Computed values

Within GGA-PBEsol, ZrHfCN (R3m) is found to have an a-axis lattice constant of 3.242 Å and a c lattice constant of 15.90 Å. Within LDA, the (100) surface of CsCrCl3 (C2/m) (12.4 Å film) (remark: not the ground state) is found to have a CBM depth below vacuum of 3.13 eV. Zn5Mg3Se6Te2 (P1) was studied in LDA, where its volume equals 24.5 Å3/atom. Within LDA, a (001)-oriented surface of CoIrGeSi (P2_1) (film thickness 9.6 Å) is found to have a D(E) averaged from about 0.2 eV below to about 0.2 eV above E_F of 0.764 states/eV per atom. AgNiCo2 (P3m1) was studied in GGA-PBEsol, where its formation energy per atom equals 0.27 eV per atom. Al2NiRu (P4/mmm) was studied in PET-OMat-S (machine-learned potential), where its compression modulus equals 170 GPa. CaCrO4 (I41/amd) was studied in MS2 (remark: doubtful: it includes the strain energy of another functional's geometry), where its formation energy per atom equals -2.38 eV per atom. In the lab, CaCrO4 (I41/amd) shows a formation enthalpy of -1379.1 kJ/mol (single crystal, 298 K). Within PBE+D3(BJ), the (110) surface of RbNaHI (P4mm) (12.3 Å film) (remark: doubtful: it includes the strain energy of another functional's geometry) is found to have a γ_surf of 0.16 J m-2. Within PET-OMat-S (machine-learned potential), GeSi4C4Sn (R3m) is found to have a formation energy per atom of 0.27 eV per atom. A (100)-oriented surface of Ga3PdLa (I-4m2) (film thickness 8.5 Å) was studied in GGA-PBE, where its work function Φ equals 3.62 eV. The (001) surface of alpha-cristobalite-like CO2 (P41212) (4.2 Å film) was studied in r²SCAN+D3(BJ), where its γ_surf equals -0.51 J m-2. Within LAK, neutral N in an interstitial position (N_i) in Al6TaTi (P4/mmm) (periodic cell with 32 atoms) is found to have a D(E) averaged from about 0.4 eV below to about 0.4 eV above E_F of 0.262 states/eV per atom.